Task: estimate the HSE06 on r²SCAN geometries result for an O atom (neighbours Ga at 1.84 Å (which has 5 O), In at 2.11 Å (6 O), In at 2.30 Å (6 O), In at 2.39 Å (5 O); 2.74 Å from the defect) at interstitial H (charge -1; as H on metal; nearest metals In at 1.8 Å, Ga at 1.9 Å, Ga at 2.7 Å, Ga at 3.2 Å and In at 3.2 Å) in amorphous oxide with a metal composition of In:Ga:Zn = 2:1:1 (remark: such values missed their lab check; a learned potential made the glass; the structure isn't a minimum in HSE06; usually not the lowest form at this charge; includes a lasting rearrangement of the glass).
Answer: oxygen-17 quadrupolar coupling C_Q -4.29 MHz and electric field gradient asymmetry parameter 0.41

Q: What does DD-PBE0 on HSE06 geometries give for a Hg atom occupying an Al lattice site in alpha-aluminum oxide (R-3c, rhombohedral) (charge +1, spin 1, about C3 symmetry, nucleus: O with 3 Al at 1.84 to 1.97 Å and 1 Hg at 2.06 Å, 2.06 Å from the atom with the most spin, mean of 3 alike)?
A: The ¹⁷O A_iso is -20.1 MHz, the A_dip(¹⁷O) (A∥ = A_iso + 2A_dip) is -20.0 MHz, the electric quadrupole interaction constant eQV_zz/h of O-17 is -5.92 MHz and the spin density integrated over the atom's Voronoi cell is 0.216 electrons.

Q: What does r2SCAN give for a Zn atom (bonded to 4 O at 1.85 to 2.35 Å) in amorphous In-Ga-Zn oxide (In:Ga:Zn = 2:1:3) (defect-free, quenched sample 7) (remark: such values missed their lab check; a learned potential made the glass)?
A: The electric quadrupole interaction constant C_Q(⁶⁷Zn) is 49.2 MHz and the electric field gradient asymmetry parameter is 0.78.

Task: estimate the LAK on r²SCAN geometries result for an O atom (bonded to 3 In and 1 Zn; 2.91 Å from the defect) at an O vacancy holding one H (charge +1; as H on metal; the missing O was bonded to 3 In; nearest metals In at 1.9 Å, In at 2.0 Å, In at 2.1 Å, Zn at 3.5 Å and In at 3.5 Å) in non-crystalline In-Zn oxide of metal composition In:Zn = 5:1 (remark: such values missed their lab check; a learned potential made the glass; the sign means little, as η is near 1).
Answer: oxygen-17 quadrupolar coupling C_Q 1.78 MHz

Q: What does r²SCAN+rVV10 give for perovskite BaTiO3 with 1 In for Ti and 1 F for O in 8 formula units (lowest arrangement found, stress-free, space group P1, pseudocubic axes a ≤ b ≤ c) (remark: not checked against measurements; the cell is polar, so this may be a frozen ferroelectric's response; includes local shifts around the defects)?
A: The ionic polarisation (point-charge model, formal valences) is 18.9 μC/cm².

Task: estimate the r²SCAN on PBEsol geometries result for randomly placed Ru atoms on Al sites in RuAl (Pm-3m) (11.8 per 100 lattice sites, or 24% of the Al sites, begun with parallel moments) (remark: this functional tends to overestimate metals' moments).
Answer: mean absolute local magnetic moment 0.14 μB and maximum absolute atomic magnetic moment 1.57 μB

Task: estimate the HISS result for N on O's site near the interface of amorphous Al2O3 on amorphous InGa3Zn2O8 (2.5 Å into the amorphous InGa3Zn2O8 from interface 1) (remark: one site in one model; includes a wider rearrangement of the stack; an unsure charge correction; the same calculation in HSE06 missed its lab check).
Answer: Fermi level above the amorphous InGa3Zn2O8 VBM at which charge states +5 and -1 have equal formation energy 2.72 eV

Task: estimate the ωB97M-V/C-PCM//B3LYP-D4 result for the aqueous oxidation of the Ge-Ge bond of GeH2(GeH3)-GeH3 (a cluster model of germanium) by H2O2 (1 further explicit water, etchant at 1 mol/L, one-step oxidation) (remark: this method missed its lab check; the change with temperature is unreliable; ωB97M-V's barriers for Ge and SiGe are far above those from measured etch rates).
Answer: log10 of the Eyring rate constant per bond (s⁻¹) at 80 °C and 1 M etchant -16.0

Q: What does HISS give for a germanium divacancy (Va_Ge–Va_Ge) in zinc-blende SiGe (ordered alloy, total magnetic moment 0 μB for q = 0 and 1 μB for q = -1) (remark: the same atoms are lower as another defect; the spin is unsure; may be a broken-symmetry spin state; such barriers missed their lab check, and real ones can be far lower)?
A: The ΔEb for h⁺ capture (Marcus), initial charge state -1 is 0.15 eV.

Q: What does rev-vdW-DF2 give for the reaction SiIN(C(CH3)(NCH(CH3)2))(CH(CH3)2)* → SiN(C(CH3)(NCH(CH3)2))(CH(CH3)2)* + I* on Ni/Si-terminated NiSi(010) (axes b < a < c) (remark: this method missed its lab check)?
A: The intrinsic activation energy of the surface step, from the adsorbed reactant is 0.12 eV.

Q: What does RPBE//rev-vdW-DF2 give for the loss of one I atom from adsorbed Hf(NH3)I2 to the Hf/N-terminated HfN(100) surface, leaving Hf(NH3)I* and I*?
A: The intrinsic activation energy of the surface step, from the adsorbed reactant is 0.37 eV.

Q: What does harmonic transition-state theory on r²SCAN+rVV10//rev-vdW-DF2 give for the decomposition of surface-bound Al(CH2CHCH2)(CH3)2 to surface-bound Al(CH3)2 and CH2CHCH2 on aluminum-terminated Ni2Al3(10-11) (remark: the same calculation in rev-vdW-DF2 missed its lab check on barriers)?
A: The log10(kf/s⁻¹) at 200 °C is 10.6, the log10(kf/s⁻¹) at 300 °C is 11.1, the log10(kf/s⁻¹) at 400 °C is 11.5, the log10(k_rev/s⁻¹) at 300 °C, per site at unit coverages is 8.1 and the log10 of the reactive sticking probability at 300 °C is 0.0.

Task: estimate the HISS result for an N vacancy near the interface of HfO2 on GaN(0001) (0.9 Å into the GaN from interface 2, the N face, (000-1), of GaN against HfO2, at a site bonded to 3 Ga + 1 Hf, Fermi level at the VBM of GaN, against N2 molecules) (remark: one site in one model; the defect moves or rebonds away from this site; includes a wider rearrangement of the stack; not checked against measurements).
Answer: defect formation energy in charge state +3 -6.33 eV and defect formation energy in charge state +2 -2.85 eV

Q: What does r²SCAN+rVV10 on rescaled r²SCAN geometries give for interstitial N in RuTi (Pm-3m) (under 1 bar of N2, if no compound forms) (remark: not checked against measurements; beyond the dilute limit, so only a formal value)?
A: The log10 of the equilibrium concentration of dissolved N in atoms per host atom at 100 °C is -0.3.

Task: estimate the RPBE on r²SCAN geometries result for interstitially incorporated Zr in amorphous W4N (seeded in the largest open-volume sites and relaxed, site-averaged) (remark: the same calculation in r2SCAN missed its lab check; a learned potential made the glass; other atoms move most in some hops; the glass settled further at some sites; single hops understate the barrier to diffusion).
Answer: lowest barrier for a single hop 2.27 eV and saddle-point solution energy of the lowest-barrier hop vs. bulk Zr 2.33 eV

Task: estimate the LAK result for Y on the Al site of an amorphous Al2O3 film stacked between Ru(0001) electrodes (2.4 Å from the terminating plane of the electrode at interface 1, local bonding 3 O + 2 Ru, density per area 10.5×10¹³ cm⁻²) (remark: one site in one model).
Answer: electrons donated by the defect to the electrode (Bader) 0.05 and Bader charge of the Y atom 2.05 e

Task: estimate the r2SCAN result for Nb on Hf's site next to interstitial H in monoclinic HfO2 (P21/c) (net spin 0 μB at charge +2 and 1 μB at charge +1, in a metastable form at charge +1) (remark: the pair isn't bound at some charges; such values missed their lab check).
Answer: reorganisation energy λ for q = +2, starting at the q = +1 equilibrium geometry 0.84 eV, mean number of phonons emitted (Huang–Rhys factor) on relaxing in charge state +2 from the charge +1 geometry 14, energy of the effective phonon mode at charge +2, 1D configuration coordinate for the +2/+1 transition 54 meV, reorganisation energy λ for q = +1, starting at the q = +2 equilibrium geometry 0.83 eV, mean number of phonons emitted (Huang–Rhys factor) on relaxing in charge state +1 from the charge +2 geometry 14 and energy of the effective phonon mode at charge +1, 1D configuration coordinate for the +2/+1 transition 53 meV

Task: estimate the r²SCAN with HSE06 band edges result for Pb on Si's site in ZrSiO4 (I41/amd) (remark: spin-orbit coupling matters here, and is left out; a charge may not be stable; the host's gap may be too narrow).
Answer: (0/1−) charge transition level above the VBM 3.97 eV, (0/1−) charge transition level below the CBM 2.48 eV, (1−/2−) charge transition level above the VBM 3.99 eV and (1−/2−) charge transition level below the CBM 2.46 eV

Q: What does r²SCAN+rVV10 on rev-vdW-DF2 geometries give for an ordered monolayer of the carboxylic acid C7H6O2 (R-COOH → RCOO* + ½ H2, R = phenyl) on (111) face of bare silver (areal density 3.97 nm⁻², 2-molecule supercell) (remark: not checked against measurements)?
A: The SAM formation energy per molecule vs the unfunctionalized surface and gas-phase precursor (negative if exothermic) is -0.81 eV and the substrate work function before coating is 4.53 eV.

Q: What does rev-vdW-DF2//r²SCAN+rVV10 give for the etch step *AsH + HCl(g) → Cl (on 1 In) + *AsH-H (HCl splitting its H-Cl bond; once the site has reacted with 1 HCl) on (110) face of In0.5Ga0.5As with no preadsorbed species (cell area 1.46 nm²) (remark: not checked against measurements; a barrierless path may exist; the alloy is an ordered stand-in)?
A: The forward barrier from the adsorbed state is 0.83 eV, the transition-state energy relative to the separated reactants is 0.13 eV and the reverse barrier height is 0.52 eV.

Task: estimate the binary-encounter-Bethe (BEB) theory on G0W0 levels//ωB97X-D3(BJ) result for gaseous COBr2 (name: carbonyl bromide) (remark: this method missed its lab check).
Answer: total electron ionization (EI) cross-section maximum 11.0 Å²

Task: estimate the LAK on r²SCAN geometries result for an H atom (of a hydroxyl; nearest O at 1.040 and 1.42 Å; its O has Ga at 1.87 Å (which has 5 O), In at 2.19 Å (6 O)) at interstitial H (charge +1; as a hydroxyl; nearest metals Ga at 2.3 Å, Ga at 2.5 Å, In at 2.5 Å, Ga at 2.6 Å and Ga at 3.0 Å) in non-crystalline In-Ga oxide of metal composition In:Ga = 1:5 (remark: such values missed their lab check, which had only other elements; a learned potential made the glass).
Answer: ²H NMR quadrupolar coupling parameter C_Q 0.111 MHz and electric field gradient asymmetry parameter 0.10

Q: What does PBEsol on r²SCAN geometries give for an extra Y atom in amorphous SiOₓ with x = 1.5 (charge +1, mean over cells) (remark: not checked against measurements; the glass is a bond-switching model; charge or spin leaves the guest in some cells; a lower path may be missing; the glass settles at the lowest site, which raises the barrier)?
A: The activation barrier for moving 10 Å from the ground-state site is 2.03 eV.

Task: estimate the spin-polarized r²SCAN+rVV10 on geometries relaxed without spin result for a shorted capacitor of polar (Pca21) Hf0.5Zr0.5O2 (001) on Ti-ended TiN(111) and under Ta(110) (8 cation planes thick, ordered alloy, rock-salt TiN and bcc Ta strained to fit the film, abrupt single-domain model, polarization counted from cubic fluorite, polarized toward the top interface) (remark: the same calculation in HSE06 missed its lab check).
Answer: electron barrier Φe at the interface with negative bound polarization charge 0.98 eV, conduction-band offset from the electrode Fermi level (P toward the interface) 1.71 eV, Φp (P pointing away from the interface) 3.65 eV and hole Schottky barrier height with polarization pointing toward the interface 2.92 eV

Task: estimate the binary-encounter-Bethe (BEB) theory on G0W0 levels//ωB97X-D3(BJ) result for gaseous GeEtCl3 (name: trichloro(ethyl)germane) (remark: this method missed its lab check).
Answer: total electron ionization (EI) cross-section maximum 18.9 Å²

Task: estimate the r²SCAN on HSE06 geometries result for the Mg-Al pair (Mg_In–Al_In) in bixbyite indium(III) oxide (charge 0, spin 1/2, on the In site with 6 O at a mean 2.18 Å and the In site with 6 O at a mean 2.19 Å, about C1 symmetry, nucleus: O with 1 Al at 1.97 Å and 2 In at 2.26 to 2.35 Å, with the most spin) (remark: a lower, rearranged state exists).
Answer: electric quadrupole interaction constant eQV_zz/h of O-17 -10.4 MHz and spin density integrated over the atom's Voronoi cell 0.670 electrons

Q: What does PBE0-D3(BJ)//ωB97X-D3(BJ) give for the gas-phase dissociative ionization e⁻ + MgCp(vinyl) → Mg(vinyl) + Cp⁺ + 2 e⁻ (remark: not checked against measurements)?
A: The thermodynamic threshold (T = 0 K) is 11.74 eV.

Q: What does ωB97M-V//ωB97X-D3(BJ) give for the reactant complex of the gas-phase protolysis MoCp2Cl2 + N2H4 → Mo(NH2NH)Cp2Cl + HCl (singlet) (remark: not checked against measurements)?
A: The enthalpy change from the free reactants at 298 K is -36.7 kJ/mol.

Task: estimate the LAK ΔSCF on r²SCAN geometries result for a Ti atom (bonded to 5 N at 1.93 to 2.14 Å; 2.3 Å from the defect's centre; 0.3 Å into the electrode from the electrode's outer plane) at an O vacancy (2.1 Å into the amorphous Al2O3 from the electrode's outer plane) in a stack of TiN(001)/a-Al2O3/TiN(001) (+5.2 O/nm²) (remark: atoms' shifts narrowly missed their lab check; one small model of the interface; the stack has a lower, rebuilt form).
Answer: Fermi-level-referenced Ti 2p3/2 binding energy (calibrated with one measured line) 455.20 eV and Ti 2p XPS chemical shift from the mean line of the electrode interior in the defect-free stack 0.28 eV

Task: estimate the LAK on r²SCAN geometries result for a Ga atom (bonded to 4 O; 3.56 Å from the defect) at interstitial H (charge -1; as H on metal; nearest metals Ga at 1.5 Å, In at 2.7 Å, Ga at 2.8 Å, Ga at 3.5 Å and Ga at 3.6 Å) in non-crystalline In-Ga oxide of metal composition In:Ga = 1:2 (remark: such values missed their lab check; a learned potential made the glass; usually not the lowest form at this charge; includes a lasting rearrangement of the glass).
Answer: quadrupole interaction constant C_Q of the ⁷¹Ga nucleus 18.6 MHz

Task: estimate the r²SCAN molecular dynamics result for the recoil ejection of Ge from the surface of bare (100) face of Ge with tilted dimers in p(2×2) periodicity (cell 1.28 nm², 0 K, top Ge atom (the highest in the slab, 3 Ge-Ge bonds to the surface) recoiling with 11.08 eV at 50° from the outward normal, azimuth random and open, single trajectory).
Answer: attractive force drawing Ge back to the surface after 14.84 fs 2.06 eV/Å, attractive force drawing Ge back to the surface after 31.52 fs 2.05 eV/Å, attractive force drawing Ge back to the surface after 52.01 fs 1.13 eV/Å, attractive force drawing Ge back to the surface after 73.75 fs 0.64 eV/Å, attractive force drawing Ge back to the surface after 100.67 fs 0.47 eV/Å and attractive force drawing Ge back to the surface after 127.54 fs 0.69 eV/Å

Task: estimate the HSE06 ΔSCF on r²SCAN geometries result for a Ga atom (with a share of the trapped electrons; neighbours O at 1.85, 1.89 and 1.92 Å; nearest metal Zn at 2.47 Å; 4.17 Å from the defect) at interstitial H (charge -1; as a hydroxyl; nearest metals Zn at 2.4 Å, Ga at 2.4 Å, Zn at 2.5 Å, Zn at 2.7 Å and Zn at 2.7 Å) in amorphous Ga-Zn oxide (Ga:Zn = 1:5) (remark: not checked against measurements; a learned potential made the glass; metals trap two of the electrons, and in HSE06 such forms are almost never as stable as charge +1; includes a lasting rearrangement of the glass; without the cell's charged background, about 0.2 eV higher per unit of positive charge).
Answer: ΔBE(Ga 2p) relative to the Ga mean in the defect-free film -0.83 eV